DFT results

orthorhombic C3Si [Pmma, no. 51] (biaxial ε∥ = +1.5%, (001) plane) was studied in r2SCANh, where its computed minimum vertical band gap equals 1.627 eV, its strain energy equals 6.936 meV/atom and its direction-averaged in-plane stress σip (positive for tension) equals 9.303 GPa. trigonal Ga5Al3TeSe7 [P3m1, no. 156] was studied in HSE06+D3, where its computed minimum vertical band gap equals 1.371 eV.